Within hybrid DFT (HSE06), a pair made of Hf-site Sc and Hf-site Ta in o-HfO2 (Pca21) (remark: some electrons of Sc_Hf–Ta_Hf(-8) may be the host's own; Sc_Hf–Ta_Hf(-8) may not be converged) is found to have a metastable transition level (-7/-8) above E_v of 5.89 eV and a metastable transition level (-7/-8) below E_c of 0.20 eV.